Er3HoS8Tl4 (R-3m) was studied in r²SCAN+rVV10 shifted to the HSE06 gap, where its refractive index at 589 nm (across c) equals 2.72 and its refractive index at 589 nm (along c) equals 2.83.